Calculated properties

When a neutral B antisite on the N site in cubic NaSr4B3N6 (Im-3m, #229) (calculated in a cell of 28 atoms) is calculated with PBEsol+SOC, the net spin moment of the cell is 2 μB, the largest spin moment on one atom is 0.463 μB and the largest orbital moment on one atom, in size is 0.001 μB. We ran HSE06@PBE on the (110) face of cubic rubidium hexafluorosilicate (Rb2SiF6) (Fm-3m, #225) (5.9 Å thick film) and found that its electron affinity is 1.16 eV. When the (110) surface of Cs5HF4 (I4/m) (13.4 Å film) is calculated with HSE12s, the calculated smallest direct gap is 3.745 eV. We ran MS0 on hexagonal LaCmCl6 (P-6, #174) and found that its formation energy is -2.44 eV/atom. We ran PBEsol+DMFT on orthorhombic Rb2PdF2Cl2 (Pmm2, #25) and found that its largest lasting moment of a d shell in the paramagnet is 0.000 μB and its largest instantaneous moment of a d shell is 0.792 μB. We ran LAK on a neutral Cr antisite on the Si site in rhombohedral Nb2Cr3Si (R-3m, #166) (calculated in a cell of 24 atoms) and found that its density of states within about 0.4 eV of the Fermi level is 0.662 states/eV per atom. We ran PBEsol on a neutral In vacancy (site 2 of 3) in Ca2RhIn8 (P4/mmm) (33-atom cell) and found that its density of states within about 0.4 eV of the Fermi level is 0.434 states/eV per atom. We ran LDA on a sheet of monoclinic W3MoS8 (Pm, #6) (2L) (remark: doubtful) and found that its ionization potential is 5.54 eV. When a neutral missing Al atom (site 2 of 5) in monoclinic Pt3Cu2Al10 (C2/m, #12) (calculated in a cell of 45 atoms) is calculated with r²SCAN, the mean outward shift of the defect site's first shell of neighbours is -0.023 Å and the largest shift of a host atom is 0.054 Å. We ran PBEsol on hexagonal AcAt3 (P6_3/m, #176) and found that its bulk modulus is 22 GPa. We ran LDA on rhombohedral Ta3Ti2V2C7 (R-3m, #166) and found that its density of states within about 0.4 eV of the Fermi level is 0.367 states/eV per atom. We ran PBEsol on the (100) face of monoclinic MgPt2Si2 (C2/m, #12) (9.9 Å thick film) and found that its calculated band gap is 0.00 eV. When Cs2IBr3 (Cm) is calculated with PBEsol, the mean electronic relative permittivity is 3.586 and the long-wavelength refractive index (mean over directions) is 1.894. When InGa3 (I4/mmm) is calculated with r²SCAN, the lattice constant a is 4.080 Å, the lattice constant c is 9.656 Å, the density is 6.695 g/cm³, the mean distance to the nearest neighbour is 2.885 Å and the shortest distance between two atoms is 2.885 Å. We ran r2SCAN+D3(BJ) on a neutral missing Se atom (site 1 of 3) in monoclinic PdNb2Se6 (C2/m, #12) (45-atom supercell, elemental reference states) and found that its formation energy is 2.67 eV. We ran r2SCAN+rVV10 on a Ni-for-Ge substitution (site 1 of 2) in tetragonal Y8Ge5Te (I-4, #82) (sublattice concentration 1/10) and found that its density of states within about 0.4 eV of the Fermi level is 0.563 states/eV per atom. When a Cl-for-C substitution in orthorhombic Hf3CSb (Cmcm, #63) (sublattice concentration 1/6) is calculated with HSEsol, the density of states within about 0.4 eV of the Fermi level is 0.306 states/eV per atom. When monoclinic Ti12FeCo3 (C2/m, #12) is calculated with optPBE-vdW, the calculated band gap is 0.00 eV. We ran r²SCAN on the (100) face of monoclinic Pt2Pd3Zn2 (C2/m, #12) (4.4 Å thick film) and found that its calculated band gap is 0.00 eV. We ran TM on tetragonal SrMg2InSn (I4mm, #107) and found that its density of states within about 0.4 eV of the Fermi level is 0.297 states/eV per atom. We ran rVV10 on a Pt-for-Cu substitution in orthorhombic copper metasilicate (CuSiO3) (Pmma, #51) (sublattice concentration 1/6) (remark: not the ground state) and found that its net spin moment of the cell is 5 μB and its largest spin moment on one atom is 0.662 μB. When a Ni-for-Mo substitution in γ-molybdenum monocarbide (P-6m2, #187) (sublattice concentration 1/18) is calculated with HSE06, the substitution energy is 3.76 eV. When the (10-10) face of hexagonal Na3Ba3PBi2 (P-62m, #189) (21.7 Å thick film) is calculated with HSE06, the calculated band gap is 0.71 eV. We ran r²SCAN on a Hf-for-Ta substitution (next to 12 Co, 3 Ta and 1 Ti) in monoclinic TiTa2NbCo8 (Cm, #8) (sublattice concentration 1/6) and found that its lattice constant a is 8.271 Å, its lattice constant b is 4.776 Å, its lattice constant c is 8.257 Å, its mean distance from the doped site to its 16 nearest neighbours is 2.852 Å and its change in volume per atom is 0.424 %. We ran r²SCAN on rhombohedral Ca4Pd2Au (R-3m, #166) and found that its formation energy is -0.64 eV/atom. We ran r²SCAN on a Ta-for-Sn substitution in hexagonal Ti3Sn (sublattice concentration 1/6) and found that its substitution energy is 1.74 eV. We ran r²SCAN on a neutral missing Ni atom in cubic ScNi4Zn (F-43m, #216) (24-atom supercell, elemental reference states) and found that its formation energy is 1.61 eV. We ran r²SCAN on orthorhombic Zn2SnSiN4 (Pmn2_1, #31) and found that its hole mass (harmonic mean over directions) is 1.153 m_e and its median energy of the optical transitions is 7.805 eV. We ran HSE06 on the (10-10) face of trigonal Sr2CaO3 (P-3m1, #164) (6.1 Å thick film) and found that its mean distance to the nearest neighbour is 2.245 Å, its distance between the film's outermost nuclei is 4.620 Å and its shortest distance between two atoms is 2.141 Å. We ran PBEsol on Mg substituting for Ag (site 2 of 4) in Ag4Cu5 (P3m1) (25% Mg) and found that its density of states within about 0.4 eV of the Fermi level is 0.300 states/eV per atom. When neutral B in an interstitial position in hexagonal HfPdZn4 (P6/mmm, #191) (calculated in a cell of 36 atoms) is calculated with SOGGA11, the density of states within about 0.4 eV of the Fermi level is 0.325 states/eV per atom. We ran BLYP on the (0001) face of 9R lithium (R-3m, #166) (22.3 Å thick film) (remark: doubtful: it includes the strain energy of another functional's geometry) and found that its surface energy is 0.36 J/m2.